Calculated properties

We ran r²SCAN+rVV10 on interstitial F at the coincidence interface of Al-terminated θ-CuAl2(001) with two sheets of graphene (most stable interstitial site, one solute atom per 1.08 nm², matched at 3:20 surface cells, rotated by 15°, graphene strained by 3.5% and -0.4%) (remark: not checked against measurements; an idealized interface, with no sites tried inside the graphene) and found that its segregation energy from an interstitial site in bulk CuAl2 (negative if bound) is -1.35 eV.
When the reaction Hf(NEtMe)4 → C12H31HfN4* + H* (by C-H scission; Hf(NEtMe)4 = tetrakis(ethylmethylamido)hafnium) at a full inhibitor layer of butanethiol (bound by BuSH → C4H9S* + ½ H2; 6.1 per nm²), less one molecule per cell, on clean (111) facet of Cu (1.48 nm² supercell, gas pressure 10 Pa) is calculated with transition-state theory on rev-vdW-DF2//r²SCAN+rVV10 (remark: not checked against measurements; an unconfirmed saddle; with estimated vibrations), the Arrhenius activation energy of the reaction from the adsorbed state (250 °C) is 2.26 eV, the log10 of the rate constant of the reaction from the adsorbed state in s⁻¹ (250 °C) is -9.4 and the log10 of the reaction probability per collision (250 °C) is -25.4.
We ran r²SCAN+rVV10 on GaN with dual cation substitution by Zn (12.5%) and Hf (12.5%) in the layered-hexagonal (h-BN-type) phase, layers held planar (σ = 0, single SQS configuration, Ga36Zn6Hf6N48) and found that its effective coordination number of Ga is 3.6, its mean bond length of Ga is 1.952 Å, its effective coordination number of Hf is 4.4, its mean bond length of Hf is 2.080 Å, its effective coordination number of Zn is 3.6 and its mean bond length of Zn is 2.032 Å.
When F on O's site in amorphous In-Zn oxide (In:Zn = 1:1) (at an O site originally bonded to In at 2.10 Å, In at 2.14 Å, In at 2.17 Å, In at 2.18 Å, Fermi level at the conduction band minimum, against ½F2 and ½O2) is calculated with HISS (remark: a learned potential made the glass; not checked against measurements; one site in one model), the formation energy (charge +1) is -0.73 eV and the formation energy (charge -1) is 1.22 eV.
We ran DFT (r2SCAN) on a Zn atom (bonded to 3 O; to 4 O without the defect; 3.34 Å from the defect) at an O vacancy holding one H (charge +1; as H on metal; the missing O was bonded to 1 In and 2 Zn; nearest metals In at 1.9 Å, Zn at 2.2 Å, Zn at 2.3 Å, Zn at 3.3 Å and In at 4.1 Å) in low-density amorphous structure of InGaZnO4 at 5.24 grams per cubic centimetre (remark: not checked against measurements; a learned potential made the glass; includes a lasting rearrangement of the glass; without the cell's charged background, about 0.2 eV higher per unit of positive charge; with the core hole its sign may differ) and found that its initial-state Zn 1s binding-energy shift (relative to its element's mean in the defect-free film) is 0.64 eV and its initial-state Zn 1s binding-energy shift (relative to the same atom without the defect) is 0.64 eV.
When the reaction O-H* + Ru(EtCp)2 → O-Ru(EtCp)* + EtCpH (Ru(EtCp)2 = bis(ethylcyclopentadienyl)ruthenium) at a full inhibitor layer of aniline (bound by aniline + OH* → C6H6N* + H2O; 2.7 per nm²), less one molecule per cell, on amorphous TiO2 with 4.1×10¹⁴ OH/cm² (slab cell with a surface area of 1.46 nm²) is calculated with optB88-vdW//r²SCAN+rVV10 (remark: not checked against measurements; one patch of a glass that a learned potential made; the separated products may be too high), the reaction energy (from the separated reactants to the separated products) is 0.36 eV.
As measured, Ni2Si (Pnma) has a work function of 4.94 eV. We ran rev-vdW-DF2 on the (111) surface of Ni2Si (Pnma) (outer planes as cut: Ni/Ni/Ni/Ni at depths of 0.0/0.2/0.3/0.4 Å, axes: 5.0 × 3.7 × 7.0 Å) (remark: not checked against measurements) and found that its work function is 4.98 eV.
We ran r²SCAN on r²SCAN+rVV10 geometries on the adsorbed product of the step O-H* + Hf(NEtMe)4 → O-Hf(NEtMe)3* + HNEtMe on Ge(100)(2×1) with 0.5 ML OH and 0.5 ML H paired on each dimer, with OH confined to one side of the row (θ = 0.78 nm⁻²) (remark: the product may have lower forms) and found that its shift of the vacuum level by the adsorbate (relative to the adsorbate-free surface) is -0.44 eV.
When an In atom (neighbours O at 2.06, 2.06, 2.20, 2.22, 2.37 and 2.58 Å; nearest metal Ga at 3.05 Å; 4.5 Å from the defect) at an O vacancy (charge +1; the missing O was bonded to 3 In and 1 Ga; nearest metals Ga at 1.7 Å, In at 1.9 Å, In at 2.4 Å, In at 3.2 Å and Ga at 3.4 Å) in non-crystalline In-Ga oxide of metal composition In:Ga = 3:1 is calculated with DFT (r2SCAN) (remark: not checked against measurements; a learned potential made the glass; it may ionize in a larger cell; this method's Ga and In couplings were 30 to 70% too small in two measured radicals; the isotropic part lacks core polarization; this form is never the stable one in HSE06), the isotropic ¹¹⁵In hyperfine coupling is 174 MHz, the principal ¹¹⁵In hyperfine value (smallest in size) is 170 MHz, the principal ¹¹⁵In hyperfine value (middle in size) is 170 MHz and the principal ¹¹⁵In hyperfine value (largest in size) is 183 MHz.
We ran r²SCAN + Boltzmann transport on bcc Mo(211) roughened by 0.5 monolayer of its own atoms on random lattice sites and then with 4.1 Cl atoms per nm², deposited at random and annealed (average of 2 samples, 146 Å² surface supercell) (remark: this method missed its lab check) and found that its diffuseness 1 - p of electron scattering (share of drift momentum lost, 0 if specular) is 0.794, its added resistivity times thickness per surface of a thick film (averaged over current directions) is 9.10 μΩ cm nm, its added resistivity times thickness per surface of a thick film (current along [1-1-1]) is 7.81 μΩ cm nm and its added resistivity times thickness per surface of a thick film (current along [01-1]) is 10.40 μΩ cm nm.
When CNH on the Hf/N-terminated (100) surface of HfN is calculated with rev-vdW-DF2 (remark: the program warned about an electronic state), the shortest bond from adsorbate C to surface Hf is 2.18 Å, the shortest bond from adsorbate N to surface Hf is 2.21 Å, the C-N bond length within the adsorbate is 1.28 Å and the N-H bond length within the adsorbate is 1.03 Å.
When a surface O atom (bonded to 2 Al, and to Si of the adsorbate; accepting an H bond from O; 0.2 Å above the adsorbate-free surface's top heavy atom) beside the adsorbed product of the step O-SiMe2(NMe2)* + H2O → O-SiMe2(OH)* + HNMe2 (earlier: SiMe2(NMe2)2 binds at O-H and loses NMe2 as HNMe2) on surface-hydroxylated (0001) α-Al2O3 (areal density of bridging OH = 15.3 nm⁻²) (θ = 0.73 nm⁻²) is calculated with r²SCAN+rVV10 (remark: the product may have lower forms), the shortest bond length O-Al is 1.84 Å, the longest bond length O-Al is 2.05 Å, the bond length O-Si (to the adsorbate) is 1.65 Å and the hydrogen-bond length from H to its acceptor (accepted from O) is 2.26 Å.
We ran transition-state theory on r²SCAN+rVV10 on the reaction OH* + BuSH → SBu* + H2O (BuSH = butanethiol) on Si0.5Ge0.5(100), with OH on each dimer's Si and H on its Ge, on alternate sides of the row (1.22 nm² supercell, gas pressure 10 Pa) (remark: this method missed its lab check on sticking probabilities; one random arrangement of the alloy; with estimated vibrations) and found that its log10 of the net rate per site in s⁻¹, ignoring competing reactions (150 °C) is -10.4, its log10 of the net rate per site in s⁻¹, ignoring competing reactions (250 °C) is -8.7, its log10 of the net rate per site in s⁻¹, ignoring competing reactions (350 °C) is -7.5 and its log10 of the net rate per site in s⁻¹, ignoring competing reactions (450 °C) is -6.7.
When an O atom (bonded to 2 In and 2 Zn at 1.98 to 2.20 Å) in a-In–Ga–Zn–O with cation ratio In:Ga:Zn = 5:1:3 (quenched, defect-free, sample ID 1) is calculated with r²SCAN with semicore states (remark: such values missed their lab check; a learned potential made the glass), the quadrupole coupling C_Q of ¹⁷O is 2.42 MHz.
When the reaction O-H* + AlCl3 → O-AlCl2* + HCl at a full inhibitor layer of (dimethylamino)trimethylsilane (bound by SiMe3(NMe2) + H* → SiC3H9* + C2H7N; 2.8 per nm²) on amorphous SiO2 with 4.1×10¹⁴ OH/cm² (1.45 nm² supercell, gas pressure 10 Pa) is calculated with transition-state theory on HSE06-D3(BJ)//r²SCAN+rVV10 (remark: not checked against measurements; one patch of a glass that a learned potential made; the slab has a lower form; with estimated vibrations), the log10 of the net rate per site in s⁻¹, ignoring competing reactions (150 °C) is -6.0, the log10 of the net rate per site in s⁻¹, ignoring competing reactions (250 °C) is -5.0 and the log10 of the net rate per site in s⁻¹, ignoring competing reactions (350 °C) is -4.2.
We ran HSE06 on r²SCAN geometries on InGaZnO4 in the R3m structure with 25% Sb occupancy of the Zn positions (dopant density 3.1×10²¹ cm⁻³) (layered Ga/Zn ordering, periodically repeated neutral impurities of C_s symmetry, r2SCAN lattice of the pure host crystal, spin-orbit coupling not included) (remark: this method missed its lab check) and found that its rise of the absorption edge (undoped host with as many electrons in rigid bands) is 2.012 eV, its optical effective mass (undoped host with as many electrons in rigid bands) is 0.637 m_e and its unscreened plasma energy (undoped host with as many electrons in rigid bands) is 2.58 eV.
We ran r²SCAN+rVV10 on the initially clean wurtzite ZnO(10-10) surface after adsorption of 6.0 HF molecules per nm² (A = 1.34 nm² per surface cell) (remark: a rebuilt layer, which a real surface needn't reach) and found that its highest occupied level of the slab (relative to vacuum) is -6.76 eV and its lowest unoccupied level of the slab (relative to vacuum) is -5.43 eV.
We ran RPBE//rev-vdW-DF2 on the reaction cod* → cyclo[CCH2CH2CHCHCH2CH2CH]* + H* on Ru(0001) (cod: 1,5-cyclooctadiene) (remark: not checked against measurements) and found that its reaction energy (each species adsorbed separately) is -0.34 eV.
We ran harmonic transition-state theory on rev-vdW-DF2 on the reaction Si2H6* → 2 SiH3* on Si-terminated tetragonal MoSi2(112) precovered with 16.9 Si per nm² (lateral cell area: 1.24 nm²) (remark: this method missed its lab check on clean surfaces' barriers; the layer has a lower arrangement that the search missed; the surface itself rearranges; counts from the reactant's rearranged layer) and found that its log10 of the reaction probability per collision from the gas (300 °C) is -6.7.
We ran rev-vdW-DF2 on CH2CCH(ads) → CH2C(ads) + CH(ads) on Ir(111) (remark: this method missed its lab check) and found that its activation barrier from the adsorbed reactant is 0.81 eV.
When O segregated at the Σ5 (310)[001] symmetric tilt grain boundary in fcc Al (solute coverage of one atom per 1.01 nm²) is calculated with RPBE (remark: the same calculation in r2SCAN missed its lab check), the segregation energy from an interstitial site in bulk Al (negative if bound) (most stable site) is -0.13 eV.
We ran ωB97M-V//ωB97X-D3(BJ) on the gas-phase oxidative addition CoCp(CO) + SiH2Cl2 → Co(SiH2Cl)CpCl(CO) (remark: this method missed its lab check on transition metals' reaction enthalpies) and found that its reaction enthalpy at 298 K is -35.0 kJ/mol, its Gibbs energy of reaction at 100 °C and 1 bar is 37.6 kJ/mol, its Gibbs energy of reaction at 200 °C and 1 bar is 57.4 kJ/mol, its Gibbs energy of reaction at 300 °C and 1 bar is 77.1 kJ/mol and its Gibbs energy of reaction at 400 °C and 1 bar is 96.7 kJ/mol.
When NaLuPd6O8 (Pm-3) (r2SCAN structure) is calculated with r²SCAN with spin–orbit coupling (remark: it has a gap, or nearly one, in some functional, so may be no metal), the product ρλ of resistivity and mean free path (constant mean free path) is 105 ×10⁻¹⁶ Ω m².
When isolated Ru atom on a suspended pristine InSe monolayer (transition state for permeation through the layer) is calculated with r²SCAN+rVV10, the distance from the sheet's mid-plane is 3.87 Å, the Bader charge of Ru is 0.37 e, the shortest Ru-Se distance is 2.55 Å and the deformation energy of the sheet is 0.25 eV.